DFT results

Crystal & Symmetry & Case & Functional & Remark & Result \\
\hline
PtPd8As2 & P-1 & neutral Pd monovacancy (next to 3 As, 8 Pd and 2 Pt), 33-atom cell & HSE06 & - & density of states within about 0.4 eV of the Fermi level 0.479 states/eV per atom \\
Pd5SnSe2 & - & sheet & MS-PBEl & - & calculated gap between filled and empty levels 0.000 eV \\
Mg2Ga2S2Se3 & P-3m1 & - & PET-OMat-S+D3(BJ) (machine-learned potential) & - & volume 22.0 Å³ per atom \\
Ti5P3 & P6_3/mcm & Ti-site vanadium (5-fold site), 1 in 20 & r²SCAN & - & density of states within about 0.4 eV of the Fermi level 0.784 states/eV per atom \\
SrBe2PAs & I4mm & neutral Be vacancy, 25-atom cell, from the pure elements & PBEsol+D3(BJ) & doubtful: it includes the strain energy of another functional's geometry & formation energy 1.94 eV \\
La3Ag3Zn8 & C2/m & La-site Ba (site 1 of 2), 1 in 6 & PBEsol & - & lattice constant a 10.03 Å; lattice constant b 13.50 Å; lattice constant c 4.510 Å; mean distance from the doped site to its 16 nearest neighbours 3.404 Å; change in volume per atom 1.485 % \\
Zr2PdAu & P4/mmm & Cd substituting for Au, 1 in 8 & r²SCAN & - & density of states within about 0.4 eV of the Fermi level 0.962 states/eV per atom \\
SrAu2In (10-10) & P6_3/mmc & 4.1 Å film & r²SCAN & - & work function 3.26 eV \\
A15 Mo3Ir & - & Ir-site Sr, 1 in 8 & BEEF-vdW & - & density of states within about 0.4 eV of the Fermi level 1.126 states/eV per atom \\
Ba2TiO4 & P21/c & Sb substituting for Ti, 1 in 4 & PBEsol & - & net spin moment of the cell 0.999 μB; largest spin moment on one atom 0.176 μB \\
Ga4Al2PAs5 & R3 & neutral Ga antisite on the P site, 48-atom cell & r²SCAN & doubtful: the moment doesn't fit the electron count, so bands are partly filled on this k-mesh & net spin moment of the cell 1.5 μB; largest spin moment on one atom 0.172 μB \\
Sc3C & R-3m & - & HSE06 & - & calculated band gap 0.00 eV \\
Cd8MgSnS2Te4Se4 & P2/m & - & r²SCAN & - & density of states within about 0.4 eV of the Fermi level 0.097 states/eV per atom \\
Zr3Nb2CN4 & Cm & neutral Zr monovacancy (site 2 of 3), 30-atom cell & HSE06 & - & density of states within about 0.4 eV of the Fermi level 0.228 states/eV per atom \\
IrPS3Se & C2/m & - & r2SCAN+D3(BJ) & - & calculated band gap 1.55 eV \\
Co4NiCu2 (11-20) & R3m & 3.7 Å film & MACE-MPA-0 (machine-learned potential) & - & surface energy 2.21 J/m² \\